{"formula": "unsupported 12-cation-layer (010) slab cleaved from ferroelectric o-HfO2 (Pca21)", "case": "polar axis [001], no adsorbates", "xc": "one-shot HSE06 on r2SCAN+rVV10 orbitals and geometries", "remark": "this method missed its lab check; the k-mesh can miss a band edge", "ionisation energy (from the bulk band edge, mean of both faces) [eV]": 8.50}
{"formula": "unsupported 2-cation-layer ZrO2 (001) slab cleaved from the monoclinic P21/c phase", "case": "each surface carrying 2 added H2O per 27 Å²", "xc": "one-shot HSE06 on r2SCAN+rVV10 orbitals and geometries", "remark": "not checked against measurements; sensitive to the arrangement of H; the k-mesh can miss a band edge", "ionisation energy (mean of both faces) [eV]": 7.30, "electron affinity (mean of both faces) [eV]": 1.65, "theoretical band gap (counting any surface states) [eV]": 5.6}
{"formula": "a free-standing (011) film of 8 cation layers cut from polar orthorhombic (Pca21) Hf0.5Zr0.5O2", "case": "polar axis c, Hf and Zr in alternate planes, with 1 × (O replaced by N on the positive face and H⁺ added on the negative face) per 37 Å² cell", "xc": "r2SCAN+rVV10", "remark": "not checked against measurements; sensitive to the arrangement of H; the k-mesh can miss a band edge", "ionisation energy (polarization's positive face) [eV]": 5.95, "ionisation energy (polarization's negative face) [eV]": 5.68, "electron affinity (polarization's positive face) [eV]": 2.08, "electron affinity (polarization's negative face) [eV]": 1.81, "theoretical band gap (counting any surface states) [eV]": 3.9}